crystal; symmetry; case; functional; mean nearest-neighbour (NN) spacing [Å]; height difference between the highest and lowest nuclei in the film [Å]; shortest interatomic distance d_min [Å]
Ta2NbSiC4; P3m1; (11-20) surface, 8.2 Å film; DFT (r2SCAN); 1.962; 6.947; 1.801
Sr2Pt3Zn6(10-10) surface; P-62m; d_slab = 20.0 Å; DFT (r2SCAN); 2.647; 18.14; 2.454
HgGeSe; P21/m; (010) surface, 5.9 Å film; DFT-PBEsol; 2.635; 4.485; 2.345
Ir5Rh4(001) surface; I4/mmm; d_slab = 5.7 Å; DFT (r2SCAN); 2.634; 3.705; 2.629
Ca4N2BrI(11-20) surface; R-3m; d_slab = 9.3 Å; hybrid DFT (HSE06); 2.519; 8.960; 2.214
Ni3Al(100) surface; Pmmn; d_slab = 4.0 Å; DFT (r2SCAN); 2.421; 2.166; 2.403
Zr6PtPd(100) surface; I4/mmm; d_slab = 4.7 Å; DFT (r2SCAN); 2.746; 2.462; 2.658
Al4Si(110) surface; I4/m; d_slab = 13.2 Å; DFT (r2SCAN); 2.718; 12.07; 2.664